Computed values

- bare (110) face of GaAs, Si atom (in Cl3Si; bonded to 3 Cl, and to Ga of the surface) of the adsorbed product of the step Si2Cl6 → SiCl3* + SiCl3* (SiCl3 = trichlorosilyl), coverage 0.74 per nm²: r2SCAN+rVV10 (remark: the product may have lower forms) minimum Si–Cl bond length 2.05 Å, d_max(Si–Cl) 2.13 Å, Si–Ga bond length to the surface 2.43 Å, height h above the top non-H atom of the adsorbate-free slab 1.9 Å
- amorphous HfO2 with 6.7 OH per nm², Si atom (bonded to 3 Cl and Si) of intact adsorbed Si2Cl6, coverage 0.84 per nm²: r2SCAN+rVV10 (remark: one small patch, and a learned potential made the glass; at best metastable, as a reacted form is lower) minimum Si–Cl bond length 2.04 Å, d_max(Si–Cl) 2.11 Å, d_Si-Si 2.37 Å, height h above the top non-H atom of the adsorbate-free slab 2.3 Å